crystal & space group & functional & result \\
\hline
NaCuP2O7 & Cc, monoclinic & DFT (r2SCAN) & valence-band separation Ev1 − Ev2 0.11 eV \\
α-LaSc3(BO3)4 & - & DFT (r2SCAN) & mean La Bader volume 18.4 Å³; mean Sc Bader volume 8.4 Å³; mean B Bader volume 1.5 Å³; mean O Bader volume 14.4 Å³ \\
Sr2ZrPt4Sn3 & P-4m2, tetragonal & DFT (r2SCAN) & 4d orbital population per Zr atom (occupied states) 3.0; occupied Zr 4d band center relative to the Fermi level -2.53 eV; 5d orbital population per Pt atom (occupied states) 9.1; occupied Pt 5d band center relative to the Fermi level -3.56 eV; 5s orbital population per Sn atom (occupied states) 1.5; occupied Sn 5s band center relative to the Fermi level -7.97 eV \\
Fr2CuCrSe4 & Fddd, orthorhombic & r²SCAN+rVV10 & Fermi-level DOS projected onto Cu 3d orbitals (per eV per Cu atom) 0.37; Fermi-level DOS projected onto Cr 3d orbitals (per eV per Cr atom) 1.38; Fermi-level DOS projected onto Se 4p orbitals (per eV per Se atom) 0.62 \\
C16H12ClFO3S & P-1, triclinic & r²SCAN+rVV10 & computed VBM–CBM gap 3.5 eV \\
ScZr2Te4 & C2/m, monoclinic & r²SCAN+rVV10 & elastic constant C11 114 GPa; elastic constant C12 30.5 GPa; elastic constant C13 35.5 GPa; elastic constant C22 101 GPa; elastic constant C23 43.9 GPa; elastic constant C33 108 GPa \\
Ta2Ni2Ga & Cmmm & DFT (r2SCAN) & maximum ρλ over the transport axes 22.6 ×10⁻¹⁶ Ω m² \\
NaCuIn2Se4 & I-4, tetragonal & r²SCAN+rVV10 & valence-band separation Ev1 − Ev2 0.03 eV \\
Tl2Ga2Sb2O7 & P-3m1, trigonal & DFT (r2SCAN) & me* 0.61 mₑ \\
Pd8CuGa2 & Immm, orthorhombic & DFT (r2SCAN) & L* value 82; a* (CIELAB colour) 0.00; CIELAB b* 4; chroma (C*ab) 4 \\
Li4NiWO6 & C2, monoclinic & r²SCAN+U & computed minimum direct energy gap 3.11 eV; computed band gap including spin-orbit coupling 2.98 eV \\
CdTiSiO5 & C2/c, monoclinic & DFT (r2SCAN) & m* of holes at 17° from the normal to (100) 1.5 mₑ; effective mass of holes in the b direction 3.0 mₑ; effective hole mass along a direction tilted 17° from the c axis 5.1 mₑ \\